Calculated properties

VPd [Pmma, No. 51] was studied in PET-OMAD-S (machine-learned potential), where its E<sub>f</sub> equals -0.21 eV atom⁻¹.
Within LDA+SOC, BaZn<sub>2</sub>GaGe [I-4m2, No. 119] (remark: doubtful: it includes the strain energy of another functional's geometry) is found to have an E<sub>f</sub> of -0.37 eV atom⁻¹.
Fe<sub>2</sub>InB<sub>2</sub> [Cmmm, No. 65] was studied in rVV10 (remark: doubtful: it includes the strain energy of another functional's geometry), where its E<sub>f</sub> equals -0.05 eV atom⁻¹.
Within r2SCAN, CsYSe<sub>2</sub> [P-3m1, No. 164] is found to have an E<sub>f</sub> of -2.00 eV atom⁻¹.
Within HSE06, ordered Sn<sub>0.25</sub>Ge<sub>0.75</sub> [Pmn2<sub>1</sub>, No. 31] is found to have an E<sub>f</sub> of 0.05 eV atom⁻¹.
Within MACE-MPA-0 (machine-learned potential), Li2HgBr4 [P-42m] is found to have an E<sub>f</sub> of -1.22 eV atom⁻¹.
Within LDA, Cd<sub>3</sub>ZnS<sub>3</sub>Se [R3m, No. 160] is found to have an E<sub>f</sub> of -0.67 eV atom⁻¹.
Ta<sub>3</sub>MoSnP<sub>3</sub> [Amm2, No. 38] was studied in HSE06 (remark: doubtful: it includes the strain energy of another functional's geometry), where its E<sub>f</sub> equals -0.58 eV atom⁻¹.